Relaxed structures from a DFT study of interstitial O near the interface of amorphous HfO2 on amorphous Al2O3

They can include metastable forms and reference structures, such as a clean host or a free molecule. Learned potentials proposed many of the starting structures, and made any amorphous part.

A periodic cell (Al52Hf40O159), relaxed in r2SCAN:
251
Lattice="11 0 0 0 11 0 0 0 23.3476" pbc="T T T"
Al 3.293 7.187 0.038
O 0.741 4.523 0.193
Hf 0.028 6.554 0.295
Hf 4.688 2.268 0.429
Hf 1.17 9.525 0.354
O 2.394 0.189 0.538
O 9.643 3.082 0.565
O 3.736 5.481 0.56
O 7.089 7.256 0.629
Hf 8.152 1.832 0.808
Hf 4.491 10.009 0.996
Hf 8.036 8.945 1.107
O 1.718 7.636 1.191
O 10.003 8.214 1.185
O 4.404 7.852 1.343
O 8.581 10.979 1.478
O 7.457 4.977 1.601
O 0.983 1.956 1.702
O 6.293 9.845 1.812
O 5.046 3.745 1.945
Hf 5.35 5.817 1.851
O 4.409 1.113 1.992
O 10.149 5.624 2.03
Hf 0.056 3.772 2.188
O 0.818 9.922 2.344
O 7.042 1.768 2.603
O 3.38 9.933 2.665
Hf 2.332 0.736 2.766
O 1.627 4.442 3.064
Hf 2.874 7.99 3.089
Hf 10.627 8.405 3.162
O 8.419 9.055 3.187
Hf 8.42 5.271 3.348
O 3.889 6.277 3.325
Hf 7.365 10.909 3.394
O 6.579 6.465 3.498
O 9.533 3.487 3.568
Hf 5.294 2.637 3.655
O 1.129 7.236 3.717
O 3.484 1.833 4.124
O 9.408 6.981 4.177
O 7.067 3.956 4.345
O 8.965 0.567 4.484
O 1.259 0.872 4.454
O 4.511 4.226 4.607
Hf 2.62 5.142 4.62
Hf 7.451 7.931 4.74
O 6.334 9.742 4.726
O 3.207 8.501 4.978
O 10.748 9.184 5.004
O 6.456 1.53 5.126
Hf 8.383 2.511 5.065
Hf 10.762 0.13 5.497
O 1.903 3.502 5.566
Hf 5.72 5.545 5.643
O 7.753 6.029 5.728
O 5.757 7.573 5.883
O 1.341 6.051 6.04
Hf 4.637 9.274 6.026
O 4.178 0.255 6.065
Hf 2.636 1.626 6.101
O 10.065 5.085 6.113
Hf 10.552 7.18 6.062
O 10.286 2.096 6.189
O 8.563 8.606 6.226
O 3.82 5.838 6.483
O 1.424 0.025 6.827
O 8.096 3.182 6.915
O 4.351 2.814 6.979
Hf 0.639 4.127 7.011
Hf 5.65 1.233 7.178
O 0.928 8.212 7.306
O 9.907 10.631 7.417
O 7.731 0.826 7.475
O 6.29 5.021 7.526
Hf 8.435 5.118 7.478
Hf 7.927 9.837 7.581
Hf 2.561 6.955 7.658
O 5.883 10.116 7.682
O 1.611 2.431 7.829
O 9.611 6.927 7.836
O 3.706 8.696 7.846
Hf 9.421 1.798 8.088
O 10.075 3.805 8.411
O 1.494 5.34 8.398
Hf 0.661 9.939 8.358
O 3.872 0.788 8.64
Hf 4.88 4.038 8.605
O 6.003 2.359 8.907
O 4.121 5.91 9.283
O 0.006 0.827 9.365
O 8.417 9.24 9.361
Hf 4.298 9.934 9.415
O 8.396 5.486 9.529
Hf 2.227 1.667 9.606
O 3.188 3.529 9.67
O 2.138 10.346 9.743
Hf 9.459 7.325 9.847
O 2.221 7.319 9.91
O 0.004 8.694 9.912
O 8.845 2.186 9.984
O 5.815 8.458 10
Hf 2.18 5.243 10.287
O 5.882 10.951 10.405
O 0.797 3.778 10.545
Hf 9.598 4.045 10.507
O 5.633 3.996 10.766
Hf 4.565 7.131 10.849
Hf 5.636 1.903 10.863
O 10.569 6.045 10.987
Hf 7.274 9.603 11.047
O 3.745 1.515 11.22
O 3.658 8.95 11.22
Hf 10.225 0.824 11.289
Hf 1.542 8.881 11.335
O 8.404 7.857 11.469
O 1.312 1.446 11.58
O 8.282 0.264 11.76
O 8.271 4.436 12.029
Al 6.537 4.748 12.037
O 3.223 5.961 11.986
O 6.166 6.494 12.002
O 10.178 2.686 12.091
O 0.014 10.108 12.107
Al 0.886 3.169 12.217
Al 2.782 1.221 12.713
O 6.516 2.095 12.678
Al 10.773 6.268 12.753
O 1.14 7.446 12.82
Al 7.522 7.313 12.949
O 6.881 9.079 12.974
O 0.657 4.764 13.091
O 2.157 10.48 13.216
Al 8.169 1.345 13.306
O 2.261 2.905 13.353
O 9.1 6.33 13.541
O 4.305 0.644 13.598
Al 2.768 6.614 13.613
O 9.874 0.737 13.673
O 6.609 4.601 13.831
Al 0.38 10.675 13.88
Al 8.394 4.537 13.955
O 3.562 8.208 13.985
Al 5.668 1.555 14.178
Al 3.607 10.036 14.233
O 8.673 2.81 14.281
O 4.395 5.869 14.417
O 7.073 0.48 14.498
Al 6.906 9.716 14.622
Al 1.553 4.079 14.669
O 6.792 7.287 14.713
O 0.906 1.192 14.925
Al 10.26 2.109 14.917
Al 4.939 7.522 14.967
Al 5.4 4.624 15.095
O 1.977 5.832 15.056
O 5.238 9.516 15.21
O 10.855 9.637 15.214
O 5.237 2.83 15.339
O 10.866 3.798 15.341
O 8.261 9.165 15.611
O 8.445 5.187 15.767
O 3.172 10.856 15.771
Al 8.246 7.277 15.858
O 2.438 3.209 15.993
Al 2.242 1.345 16.077
O 10.01 7.062 16.175
O 9.669 1.212 16.316
Al 10.255 5.167 16.411
Al 9.36 10.41 16.352
Al 0.071 8.445 16.496
O 4.415 7.304 16.626
Al 2.267 6.243 16.795
Al 4.601 10.321 16.813
O 5.841 4.861 16.87
Al 5.531 2.48 17.127
O 5.392 0.797 17.205
O 1.607 7.874 17.163
O 7.284 2.883 17.326
Al 7.644 4.704 17.323
O 0.727 5.49 17.331
Al 8.52 1.665 17.543
O 7.427 7.061 17.47
O 10.345 9.66 17.641
O 8.085 10.975 17.62
O 2.532 1.605 17.79
Al 2.541 3.432 17.785
Al 5.69 7.61 17.761
O 5.782 9.337 17.836
O 9.576 4.405 17.939
O 3.201 5.214 17.912
O 3.466 9.588 18.024
O 2.144 10.261 18.182
O 4.419 3.192 18.428
Al 4.911 5.011 18.464
Al 2.013 8.586 18.734
Al 7.001 10.21 18.718
O 1.162 3.594 18.928
Al 0.122 5.084 19.006
O 9.103 2.057 19.131
O 7.583 5.084 19.094
O 5.355 6.631 19.169
Al 2.526 0.631 19.327
Al 8.002 6.908 19.297
Al 10.662 10.378 19.25
O 9.723 6.73 19.539
O 7.716 8.796 19.524
O 0.706 0.751 19.603
Al 8.807 3.82 19.586
O 0.562 8.945 19.747
O 1.095 6.247 19.985
O 2.975 7.924 20.015
O 6.698 0.417 20.062
Al 0.855 2.447 20.245
O 5.308 4.479 20.291
O 2.636 2.073 20.368
Al 3.927 3.239 20.396
O 9.382 10.763 20.386
Al 8.242 1.286 20.53
Al 10.941 7.506 20.514
O 3.706 10.678 20.45
O 10.306 4.102 20.552
Al 2.652 6.316 20.824
O 7.814 3.048 20.869
Al 5.696 6.112 21.013
O 7.261 6.961 21.042
Al 3.928 8.918 21.133
Al 5.24 0.319 21.187
O 2.957 4.556 21.168
Al 7.226 8.704 21.218
O 5.044 2.245 21.377
O 5.627 9.387 21.422
Al 6.354 3.5 21.636
O 4.305 6.986 21.74
O 0.449 2.425 21.999
Al 9.503 10.62 22.132
O 10.994 8.05 22.211
O 8.464 1.023 22.308
Al 10.353 3.867 22.41
O 6.357 5.096 22.438
O 1.914 6.37 22.468
O 8.332 9.318 22.455
O 9.427 5.52 22.723
O 3.102 8.998 22.784
Al 2.493 4.588 22.943
O 0.04 10.924 22.876
O 5.112 0.369 22.979
Al 1.361 1.593 23.312
O 6.599 2.71 23.283
O 2.828 2.827 23.265
Al 7.757 5.729 23.337

A periodic cell (Al52Hf40O159, charge +1, net moment 1 μB), relaxed in r2SCAN:
251
Lattice="11 0 0 0 11 0 0 0 23.3476" pbc="T T T"
Al 3.284 7.17 0.05
O 0.727 4.506 0.194
Hf 0.022 6.535 0.298
Hf 1.158 9.495 0.344
Hf 4.67 2.245 0.424
O 2.388 0.16 0.56
O 9.63 3.074 0.564
O 3.727 5.463 0.568
O 7.071 7.244 0.64
Hf 8.139 1.822 0.813
Hf 4.467 9.996 1.015
Hf 8.02 8.932 1.096
O 1.709 7.617 1.211
O 9.985 8.195 1.184
O 4.385 7.84 1.363
O 8.566 10.969 1.493
O 7.449 4.968 1.605
O 0.953 1.926 1.7
Hf 5.343 5.798 1.846
O 6.281 9.834 1.805
O 5.036 3.725 1.948
O 4.402 1.091 2
O 10.139 5.604 2.039
Hf 0.027 3.741 2.169
O 0.812 9.902 2.343
O 7.04 1.76 2.629
O 3.382 9.91 2.726
Hf 2.309 0.707 2.76
O 1.628 4.411 3.02
Hf 2.85 7.971 3.119
Hf 10.602 8.405 3.153
O 8.401 9.038 3.187
Hf 8.419 5.264 3.348
O 3.871 6.26 3.333
Hf 7.346 10.886 3.384
O 6.564 6.44 3.512
Hf 5.276 2.61 3.649
O 9.514 3.471 3.569
O 1.09 7.229 3.729
O 3.452 1.825 4.111
O 9.394 6.98 4.181
O 7.045 3.949 4.356
O 8.937 0.542 4.501
O 1.236 0.831 4.453
O 4.502 4.215 4.592
Hf 2.604 5.07 4.561
Hf 7.441 7.92 4.743
O 6.289 9.708 4.697
O 10.725 9.169 5.013
Hf 8.359 2.493 5.056
O 3.187 8.377 5.06
O 6.432 1.522 5.155
Hf 10.73 0.113 5.498
O 1.842 3.471 5.535
Hf 5.76 5.513 5.608
O 7.773 6.004 5.714
O 5.721 7.521 5.876
O 1.418 6.049 6.016
Hf 10.587 7.181 6.048
Hf 4.635 9.264 6.011
O 4.148 0.229 6.069
Hf 2.607 1.605 6.066
O 10.107 5.107 6.122
O 10.278 2.074 6.188
O 8.511 8.627 6.237
O 3.882 5.585 6.687
O 1.419 0.01 6.835
O 4.28 2.78 6.884
O 8.118 3.185 6.903
Hf 0.653 4.128 7.021
Hf 5.617 1.236 7.198
O 0.931 8.212 7.3
O 9.909 10.63 7.432
O 6.332 5.035 7.534
Hf 8.456 5.12 7.481
O 7.703 0.836 7.552
Hf 2.593 6.952 7.592
Hf 7.93 9.844 7.62
O 5.876 10.099 7.672
O 1.624 2.436 7.83
O 9.609 6.95 7.826
O 3.711 8.685 7.855
Hf 9.42 1.8 8.081
O 10.081 3.808 8.409
Hf 4.699 4.163 8.363
O 1.464 5.395 8.402
Hf 0.696 9.949 8.357
O 3.901 0.796 8.664
O 5.901 2.52 8.819
O 3.962 6.068 9.289
O 0.021 0.818 9.373
O 8.482 9.254 9.393
Hf 4.34 9.924 9.414
O 8.42 5.5 9.544
Hf 2.228 1.69 9.621
O 3.193 3.598 9.657
O 2.164 10.363 9.768
Hf 9.46 7.305 9.851
O 1.97 7.436 9.858
O 8.863 2.191 9.994
O 5.879 8.467 10.005
O 0.075 8.631 9.952
Hf 2.106 5.257 10.301
O 5.905 0.003 10.401
O 0.829 3.708 10.515
Hf 9.608 4.039 10.515
Hf 5.586 2.026 10.771
O 5.584 4.101 10.824
Hf 4.732 7.069 10.886
O 10.64 6.015 10.959
O 3.678 8.821 11.144
Hf 7.306 9.65 11.064
O 3.728 1.569 11.214
Hf 10.229 0.856 11.295
Hf 1.565 8.963 11.429
O 8.473 7.892 11.494
O 1.315 1.433 11.603
O 8.304 0.288 11.767
O 3.2 6.066 11.914
O 8.308 4.431 12.042
O 6.278 6.491 12.044
O 10.203 2.715 12.107
Al 6.577 4.721 12.085
O 0 10.125 12.109
Al 0.916 3.164 12.221
O 6.502 2.126 12.615
Al 2.794 1.234 12.715
Al 10.806 6.274 12.74
O 1.142 7.479 12.832
O 0.744 4.791 13.039
Al 7.601 7.339 12.977
O 6.909 9.095 12.976
O 2.17 10.448 13.181
Al 8.161 1.375 13.294
O 2.289 2.911 13.356
O 9.153 6.322 13.534
O 4.299 0.644 13.584
Al 2.784 6.634 13.6
O 9.874 0.756 13.67
O 6.646 4.602 13.866
Al 0.371 10.695 13.89
Al 8.429 4.549 13.985
O 3.59 8.221 13.959
Al 5.659 1.589 14.125
Al 3.625 10.041 14.237
O 8.675 2.816 14.285
O 4.42 5.879 14.361
O 7.056 0.513 14.467
Al 6.914 9.752 14.621
Al 1.579 4.093 14.665
O 6.828 7.299 14.716
O 0.922 1.2 14.903
Al 10.264 2.123 14.911
O 2.005 5.845 15.048
Al 4.967 7.53 14.95
Al 5.405 4.634 15.093
O 5.249 9.525 15.203
O 10.866 9.65 15.217
O 5.226 2.838 15.319
O 10.87 3.831 15.291
O 8.266 9.196 15.612
O 8.463 5.199 15.775
O 3.171 10.855 15.763
Al 8.251 7.312 15.891
O 2.433 3.212 15.994
Al 2.248 1.348 16.076
O 10.014 7.082 16.185
O 9.687 1.229 16.32
Al 10.261 5.182 16.411
Al 9.371 10.427 16.364
Al 0.083 8.458 16.502
O 4.43 7.299 16.602
Al 2.277 6.248 16.796
Al 4.605 10.325 16.814
O 5.845 4.867 16.863
Al 5.534 2.481 17.11
O 5.396 0.799 17.202
O 1.616 7.876 17.167
O 7.288 2.887 17.307
Al 7.65 4.703 17.32
O 0.737 5.49 17.323
Al 8.526 1.677 17.544
O 7.426 7.071 17.481
O 10.354 9.669 17.645
O 8.092 10.986 17.623
O 2.538 1.603 17.787
Al 2.549 3.432 17.787
Al 5.684 7.611 17.762
O 5.786 9.339 17.83
O 9.587 4.407 17.938
O 3.209 5.215 17.908
O 3.471 9.588 18.023
O 2.147 10.257 18.178
O 4.426 3.191 18.421
Al 4.918 5.007 18.464
Al 2.016 8.586 18.742
Al 7.002 10.216 18.716
O 1.169 3.593 18.928
Al 0.129 5.08 19.003
O 9.092 2.066 19.137
O 7.583 5.083 19.09
O 5.352 6.63 19.169
Al 2.529 0.626 19.325
Al 7.999 6.91 19.304
Al 10.664 10.38 19.257
O 9.719 6.737 19.55
O 7.713 8.8 19.527
O 0.709 0.751 19.599
Al 8.807 3.826 19.593
O 0.565 8.947 19.755
O 1.093 6.245 19.987
O 2.975 7.917 20.02
O 6.696 0.416 20.069
Al 0.861 2.444 20.244
O 5.31 4.473 20.294
O 2.641 2.069 20.366
Al 3.931 3.234 20.398
O 9.384 10.77 20.391
Al 8.238 1.288 20.537
Al 10.943 7.506 20.519
O 3.699 10.669 20.456
O 10.309 4.107 20.551
Al 2.649 6.307 20.832
O 7.824 3.055 20.891
Al 5.689 6.108 21.018
O 7.254 6.959 21.047
Al 3.923 8.909 21.142
Al 5.235 0.307 21.191
O 2.957 4.546 21.176
Al 7.221 8.704 21.216
O 5.042 2.238 21.389
O 5.622 9.381 21.428
Al 6.351 3.495 21.646
O 4.297 6.977 21.751
O 0.437 2.413 21.994
Al 9.503 10.62 22.135
O 0.009 8.052 22.223
O 8.455 1.014 22.319
Al 10.343 3.857 22.4
O 6.346 5.09 22.449
O 1.905 6.354 22.478
O 8.334 9.311 22.455
O 9.419 5.515 22.728
O 3.089 8.982 22.795
Al 2.483 4.566 22.947
O 0.043 10.927 22.884
O 5.088 0.349 22.985
Al 1.333 1.557 23.307
O 6.585 2.698 23.296
O 2.808 2.802 23.272
Al 7.748 5.722 23.339

A periodic cell (Al52Hf40O159, charge +2), relaxed in r2SCAN:
251
Lattice="11 0 0 0 11 0 0 0 23.3476" pbc="T T T"
Al 3.336 7.148 0.045
O 0.785 4.52 0.162
Hf 0.083 6.554 0.233
Hf 1.226 9.491 0.354
Hf 4.729 2.289 0.457
O 9.696 3.084 0.519
O 3.788 5.442 0.544
O 2.456 0.154 0.562
O 7.166 7.28 0.575
Hf 8.205 1.836 0.809
Hf 4.55 9.981 0.995
O 10.113 8.248 1.144
Hf 8.116 8.945 1.079
O 1.777 7.589 1.177
O 4.454 7.812 1.357
O 8.626 10.982 1.486
O 7.488 4.994 1.559
O 1.01 1.926 1.696
O 6.355 9.81 1.801
Hf 5.376 5.81 1.865
O 4.437 1.153 2.034
O 5.094 3.752 1.971
O 10.217 5.66 2.019
Hf 0.098 3.764 2.143
O 0.94 9.824 2.379
O 7.099 1.769 2.648
O 3.494 9.931 2.694
Hf 2.365 0.703 2.77
O 1.68 4.391 3.031
Hf 2.924 7.997 3.081
Hf 10.696 8.287 3.146
O 8.474 9.018 3.166
Hf 8.456 5.263 3.287
O 3.94 6.279 3.358
Hf 7.412 10.88 3.352
O 9.556 3.483 3.518
O 6.629 6.46 3.495
Hf 5.289 2.617 3.671
O 1.22 7.132 3.697
O 3.476 1.821 4.149
O 9.419 6.946 4.196
O 7.106 4.002 4.349
O 8.959 0.56 4.509
O 1.255 0.844 4.454
O 4.502 4.211 4.616
Hf 2.584 5.169 4.59
Hf 7.46 7.94 4.727
O 6.361 9.759 4.722
Hf 8.386 2.526 5.04
O 3.189 8.5 4.995
O 10.783 9.142 4.964
O 6.436 1.596 5.194
Hf 10.749 0.091 5.474
O 1.875 3.524 5.568
Hf 5.708 5.553 5.619
O 7.729 6.094 5.816
O 5.731 7.582 5.835
O 1.29 6.061 6.038
Hf 4.633 9.291 6.014
O 4.157 0.269 6.1
Hf 2.606 1.64 6.085
O 10.013 5.09 6.132
Hf 10.469 7.195 6.106
O 10.283 2.096 6.187
O 8.581 8.622 6.222
O 3.797 5.829 6.476
O 1.409 0.034 6.849
O 8.085 3.172 6.912
O 4.289 2.821 6.994
Hf 0.596 4.132 7.002
Hf 5.641 1.254 7.189
O 0.869 8.222 7.314
O 9.896 10.631 7.409
O 6.239 5.025 7.529
Hf 8.385 5.105 7.509
O 7.707 0.821 7.56
Hf 2.522 6.956 7.594
Hf 7.918 9.834 7.6
O 5.865 10.114 7.687
O 1.58 2.435 7.84
O 3.672 8.692 7.83
O 9.551 6.927 7.883
Hf 9.414 1.803 8.071
O 10.039 3.822 8.426
O 1.467 5.349 8.39
Hf 0.652 9.953 8.357
Hf 4.793 4.07 8.575
O 3.867 0.806 8.701
O 5.953 2.423 8.903
O 3.984 6.002 9.279
O 10.989 0.82 9.373
O 8.415 9.257 9.394
Hf 4.277 9.914 9.399
Hf 2.178 1.665 9.636
O 8.337 5.488 9.569
O 3.138 3.551 9.699
O 2.119 10.346 9.767
Hf 9.38 7.311 9.884
O 1.971 7.378 9.893
O 10.995 8.65 9.945
O 8.864 2.182 10.001
O 5.823 8.453 9.997
Hf 2.084 5.256 10.294
O 5.809 10.954 10.446
O 0.751 3.759 10.544
Hf 9.562 4.052 10.527
Hf 5.518 1.923 10.837
O 5.557 4.054 10.77
Hf 4.651 7.079 10.87
O 10.535 6.036 10.995
Hf 7.234 9.629 11.079
O 3.628 8.832 11.154
Hf 10.133 0.886 11.282
O 3.656 1.509 11.265
Hf 1.515 8.926 11.398
O 8.381 7.894 11.525
O 1.236 1.451 11.606
O 8.183 0.314 11.741
O 3.172 6.033 11.948
O 8.238 4.42 12.047
O 6.188 6.479 12.036
O 10.914 10.116 12.048
Al 6.51 4.717 12.058
O 10.149 2.716 12.152
Al 0.859 3.186 12.232
Al 2.67 1.221 12.748
O 6.377 2.107 12.669
Al 10.726 6.283 12.766
O 1.084 7.468 12.842
Al 7.49 7.34 13.001
O 6.795 9.098 13.001
O 0.648 4.798 13.077
O 2.094 10.382 13.139
Al 8.033 1.334 13.312
O 2.269 2.972 13.333
O 9.06 6.331 13.561
Al 2.718 6.624 13.609
O 4.141 0.663 13.697
O 9.716 0.682 13.658
O 6.573 4.611 13.849
Al 0.256 10.641 13.802
Al 8.357 4.545 13.973
O 3.511 8.203 13.995
Al 5.54 1.574 14.179
O 8.573 2.802 14.271
Al 3.514 10.009 14.271
O 6.931 0.496 14.505
O 4.352 5.892 14.451
O 0.853 1.23 14.596
Al 1.516 4.086 14.663
O 6.736 7.303 14.749
Al 6.79 9.733 14.668
Al 10.169 2.112 14.821
Al 4.878 7.554 15.016
Al 5.371 4.643 15.106
O 1.946 5.828 15.062
O 10.814 9.649 15.197
O 10.81 3.8 15.295
O 5.129 9.521 15.298
O 5.174 2.855 15.351
O 8.206 9.185 15.589
O 8.418 5.195 15.79
O 2.956 10.772 15.793
Al 2.034 1.303 15.909
Al 8.204 7.307 15.887
O 2.348 3.127 16.007
O 9.985 7.077 16.206
O 9.631 1.21 16.255
Al 9.31 10.417 16.323
Al 10.242 5.169 16.418
Al 0.048 8.472 16.503
O 4.32 7.372 16.688
Al 2.256 6.285 16.786
O 5.834 4.877 16.873
Al 4.311 10.311 16.999
Al 5.47 2.453 17.111
O 1.626 7.938 17.139
O 5.144 0.804 17.246
O 7.227 2.839 17.34
Al 7.625 4.641 17.311
O 0.739 5.46 17.338
O 1.044 1.138 17.38
Al 8.513 1.655 17.525
O 7.37 7.177 17.485
O 10.324 9.709 17.624
O 7.983 10.985 17.567
Al 2.49 3.501 17.762
Al 5.633 7.656 17.817
O 2.373 1.499 17.873
O 9.596 4.355 17.92
O 3.19 5.225 17.865
O 5.558 9.385 18.023
O 2.986 10.089 18.273
O 4.313 3.168 18.372
Al 4.889 5.002 18.438
Al 2.144 8.64 18.689
Al 6.946 10.214 18.725
O 1.188 3.541 18.989
Al 0.148 5.064 19.045
O 7.647 5.114 19.048
O 9.147 2.033 19.099
O 5.338 6.595 19.169
Al 10.749 10.41 19.216
Al 8.055 6.954 19.256
Al 2.72 0.4 19.482
O 9.785 6.81 19.475
O 7.715 8.83 19.519
Al 8.844 3.812 19.572
O 0.684 8.97 19.629
O 0.936 0.561 19.816
O 1.162 6.25 19.953
O 3.091 7.925 19.964
O 6.741 0.409 20.091
O 5.391 4.422 20.209
O 2.813 1.979 20.326
Al 1.058 2.305 20.259
Al 4.024 3.208 20.382
Al 0.037 7.548 20.441
O 9.477 10.782 20.366
Al 8.303 1.268 20.519
O 10.279 4.218 20.545
O 3.84 10.604 20.645
O 7.868 3.027 20.848
Al 2.723 6.309 20.789
Al 5.759 6.077 20.963
O 7.319 6.948 20.992
O 3.036 4.53 21.127
Al 7.316 8.685 21.238
Al 4.05 8.839 21.189
Al 5.364 0.287 21.299
O 5.119 2.235 21.417
O 5.737 9.354 21.569
Al 6.428 3.47 21.65
O 4.37 6.961 21.724
O 0.52 2.439 21.948
O 0.107 8.082 22.149
Al 9.601 10.637 22.117
O 8.522 1.014 22.306
Al 10.399 3.879 22.36
O 6.41 5.085 22.385
O 1.978 6.343 22.431
O 8.463 9.309 22.432
O 9.473 5.542 22.719
O 3.163 8.953 22.811
Al 2.541 4.557 22.909
O 0.122 10.96 22.907
O 5.23 0.396 23.07
O 2.862 2.795 23.247
Al 1.377 1.545 23.306
O 6.659 2.729 23.312
Al 7.793 5.744 23.293
